Computed values

With r2SCAN on r2SCAN+rVV10 geometries, we obtain for a surface Ru atom (bonded to 6 Al and 4 Ru, and to Ga of the adsorbate; level with the adsorbate-free surface's top heavy atom) beside reacted GaCl3 (split into ClGa (on Ru) and 2 × Cl (on Al and Ru)) on pristine RuAl(110) (adsorbed at an areal density of 1.00/nm²) (remark: other products may be lower) a Bader charge of Ru (ground state) of -1.91 e and a Bader charge of Ru (with the core hole, counting its charge) of -1.75 e.
Calculations on a Ru atom (bonded to 6 C, and to N of the surface) of intact adsorbed (benzene)(1,3-cyclohexadiene)ruthenium on bare TiN(100) (coverage 0.86 per nm²) with r2SCAN on r2SCAN+rVV10 geometries (remark: partly dissociated, with a bond stretched by over 18%) yield a Bader charge of Ru (ground state) of 0.28 e, a Bader charge of Ru (with the core hole, counting its charge) of 0.00 e and an adsorbate's gain of Bader electrons with the core hole (which overstates the charge transfer) of 0.96.
Calculations on a surface Ru atom (bonded to H, O and 9 Ru, and to Si of the adsorbate; 1.0 Å below the adsorbate-free surface's top heavy atom; one of 2 alike) beside reacted SiH4 (split into SiH2 (on Ru) and 2 × H (on Ru)) on Ru(0001)-(2×2) with 0.25 ML of O in hcp sites (adsorbed at an areal density of 0.99/nm²) with r2SCAN on r2SCAN+rVV10 geometries (remark: other products may be lower) yield a Bader charge of Ru (ground state) of 0.01 e and a Bader charge of Ru (with the core hole, counting its charge) of -0.27 e.
Calculations on ruthenium diffusion via vacancies in wolfram in Pm3̄n, No. 223 (replacing tungsten, with a tungsten-site vacancy as its partner) with r²SCAN yield a Bader charge of Ru (at the transition state) of -0.75 e, a magnetic moment of Ru (at the transition state) of 0.0 μB, a relaxation volume (at the transition state) of -7.9 Å³ and a shortest Ru-W distance (at the transition state) of 2.42 Å.
Calculations on an extra Ru atom in amorphous Y2Si2O7 (charge 0, mean over cells' lowest sites) with r²SCAN (remark: a learned potential made the glass) yield a Bader charge of Ru of 0.00 e and a net spin moment of 0 μB.
Calculations on ruthenium interstitial migration in divanadium nitride in P3̄1m, No. 162 with r²SCAN yield a Bader charge of Ru (at the transition state) of -0.74 e, a magnetic moment of Ru (at the transition state) of 0.0 μB, a relaxation volume (at the transition state) of 16.5 Å³, a shortest Ru-V distance (at the transition state) of 2.09 Å and a shortest Ru-N distance (at the transition state) of 2.27 Å.
Calculations on an extra Ru atom in amorphous MgSiO3 (charge +4, mean over cells' lowest sites) with r²SCAN (remark: a learned potential made the glass) yield a Bader charge of Ru of 1.90 e and a net spin moment of 2 μB.
Calculations on an extra Ru atom in amorphous Zn2SiO4 (charge +2, mean over cells) with r²SCAN (remark: a learned potential made the glass) yield a Bader charge of Ru (at the transition state of migration) of 1.07 e, a net spin moment (at the transition state of migration) of 2 μB, a distance from Ru to its nearest atom (at the transition state of migration) of 1.98 Å and a strain energy of the glass (at the transition state of migration) of 3.47 eV.
With r2SCAN+rVV10, we obtain for single Ru atom on free-standing ML 1H-MoS₂ with an in-plane S divacancy, both vacancies in the top face at adjacent sites (where the adatom comes to rest after approaching the upper face) a Bader charge of Ru of 0.12 e, a Hirshfeld moment of Ru of 1.83 μB, a net spin moment of 2 μB, a shortest Ru-Mo distance of 2.48 Å and a shortest Ru-S distance of 2.59 Å.
With r2SCAN on r2SCAN+rVV10 geometries, we obtain for a Ru atom (bonded to 7 C, and to 3 Rh of the surface) of intact adsorbed Ru(EtCp)2 on pristine Rh(111) (adsorbed at an areal density of 1.01/nm²) (remark: partly dissociated, with a bond stretched by over 18%) a Bader charge of Ru (ground state) of 0.52 e, a Bader charge of Ru (with the core hole, counting its charge) of 0.19 e and an adsorbate's gain of Bader electrons with the core hole (which overstates the charge transfer) of 1.08.
With r²SCAN, we obtain for interstitial Ru in amorphous HfAl₂O₅ (charge +2 e, most stable site in each amorphous cell, cell-averaged) (remark: a learned potential made the glass) a Bader charge of Ru of 1.06 e and a net spin moment of 0 μB.
Calculations on ruthenium diffusion via vacancies in iridium in Fm3̄m, No. 225 (replacing iridium, with an iridium-site vacancy as its partner) with r²SCAN yield a Bader charge of Ru (at the transition state) of 0.52 e, a magnetic moment of Ru (at the transition state) of 1.65 μB, a relaxation volume (at the transition state) of -1.9 Å³ and a shortest Ru-Ir distance (at the transition state) of 2.47 Å.
Calculations on a Ru atom (in a molecule with no bond to the surface; bonded to 10 C) of intact adsorbed Ru(EtCp)2 on amorphous InGaZnO4 with 6.9 OH per nm² (coverage 0.86 per nm²) with r2SCAN on r2SCAN+rVV10 geometries (remark: one small patch, and a learned potential made the glass; the surface is metastable, as it has a lower form) yield a Bader charge of Ru (ground state) of 0.56 e, a Bader charge of Ru (with the core hole, counting its charge) of 0.35 e and an adsorbate's gain of Bader electrons with the core hole (which overstates the charge transfer) of 0.09.
With r²SCAN, we obtain for interstitial Ru in amorphous Ni₅₅W₄₅ (initially placed in the largest voids and relaxed, averaged over sites) (remark: a learned potential made the glass) a Bader charge of Ru (at the easiest hop's saddle) of -0.51 e, a Bader volume of Ru (at the easiest hop's saddle) of 15.9 Å³, a magnetic moment of Ru (at the easiest hop's saddle) of 0.0 μB and a distance from Ru to its nearest atom (at the easiest hop's saddle) of 2.36 Å.
Calculations on interstitial Ru in amorphous Ga₂O₃ (charge +3 e, most stable site in each amorphous cell, cell-averaged) with r²SCAN (remark: a learned potential made the glass) yield a Bader charge of Ru of 1.50 e and a net spin moment of 1 μB.
With GGA-PBEsol, we obtain for cleavage through a sheet of Ru on Co sites in the (0001) plane of cobalt metal in P6₃/mmc, No. 194 (Γ_Ru = 4.78 nm⁻² (1 per 4 primitive 2D cells), cell charge q = 0, cut between atomic planes spaced by 1.98 Å, post-cleavage state with Ru on the geometry-optimized surface) a Bader charge of Ru of -0.26 e, a shortest Ru-Co distance of 2.458 Å, a height of Ru above the outermost host atom of 0.07 Å and a magnetic moment of Ru of 0.62 μB.
With r²SCAN, we obtain for interstitial Ru in amorphous Al₂SiO₅ (charge +1 e, most stable site in each amorphous cell, cell-averaged) (remark: a learned potential made the glass) a Bader charge of Ru of 0.73 e and a net spin moment of 3 μB.
Calculations on ruthenium diffusion via vacancies in Ti₂CN in I4₁/amd, No. 141 (alloy with ordered site occupancy, diffusing atom at a Ti lattice site, forming a pair with a missing Ti atom) with r²SCAN yield a Bader charge of Ru (in the lowest state) of 0.85 e, a magnetic moment of Ru (in the lowest state) of 0.0 μB, a relaxation volume (in the lowest state) of -1.9 Å³, a shortest Ru-C distance (in the lowest state) of 2.07 Å and a shortest Ru-N distance (in the lowest state) of 2.13 Å.
With r²SCAN, we obtain for a ruthenium-on-nitrogen substitution in niobium subnitride in P3̄1m, No. 162 (energetically preferred site among the inequivalent ones) a Bader charge of Ru of -1.53 e, a magnetic moment of Ru of 0.0 μB, a relaxation volume of 15.4 Å³ and a shortest Ru-Nb distance of 2.30 Å.
With r²SCAN, we obtain for a ruthenium-on-tantalum substitution in tantalum nitride (Ta₄N₃) in I4/mmm, No. 139 (ordered alloy, lowest-energy inequivalent site) a Bader charge of Ru of 0.23 e, a magnetic moment of Ru of 0.0 μB, a relaxation volume of -2.4 Å³ and a shortest Ru-N distance of 2.11 Å.
Calculations on a single Ru impurity atom in a borosilicate glass of composition four B to 15 Si (charge -1 e, most stable site in each amorphous cell, cell-averaged) with r²SCAN (remark: the glass is a bond-switching model) yield a Bader charge of Ru of 0.01 e and a net spin moment of 1 μB.